Calculated properties

## tetragonal neodymium orthovanadate (NdVO4) (space group I4_1/amd), (100)-oriented surface
DFT (r2SCAN) results
surface energy: 0.60 J/m2